Computed values

DFT-PBEsol run on Bi2SO6 [C2/c] finished: lowest optical phonon at the zone centre (negative if imaginary) = 61.78 cm⁻¹
DFT-PBEsol run on SrCaGe [P4/nmm] finished: lowest optical phonon at the zone centre (negative if imaginary) = 48.60 cm⁻¹
PET-OMat-S (machine-learned potential) run on NiAg2Al4 intermetallic [I4mm] finished: lowest optical phonon at the zone centre (negative if imaginary) = 10.44 cm⁻¹
DFT-PBEsol run on Fe2Pd8Al intermetallic [C2/m] finished: lowest optical phonon at the zone centre (negative if imaginary) = 77.05 cm⁻¹
DFT-PBEsol run on Ti4Ga5Sn intermetallic [P4/m] finished: lowest optical phonon at the zone centre (negative if imaginary) = 115.3 cm⁻¹
PET-OMat-S (machine-learned potential) run on LaIrZn intermetallic [P-6m2] finished: lowest optical phonon at the zone centre (negative if imaginary) = 63.86 cm⁻¹
PET-OMat-S (machine-learned potential) run on nickel(II) tungstate [P21/c] finished: lowest optical phonon at the zone centre (negative if imaginary) = 71.48 cm⁻¹
PET-OMat-S (machine-learned potential) run on hafnium copper arsenide (Hf6CuAs2) [P-62m] finished: lowest optical phonon at the zone centre (negative if imaginary) = 90.11 cm⁻¹
DFT-PBEsol run on potassium ruthenium oxide (KRuO3) [R-3m] finished: lowest optical phonon at the zone centre (negative if imaginary) = -57.74 cm⁻¹
MEAM (force field) run on Co4Ni intermetallic [Immm] finished: lowest optical phonon at the zone centre (negative if imaginary) = 126.4 cm⁻¹
MACE-MPA-0 (machine-learned potential) run on Nb3As2P [Imm2] finished: lowest optical phonon at the zone centre (negative if imaginary) = 103.2 cm⁻¹
DFT-PBEsol run on Sc3VRu4 [P4/mmm] finished: lowest optical phonon at the zone centre (negative if imaginary) = 69.95 cm⁻¹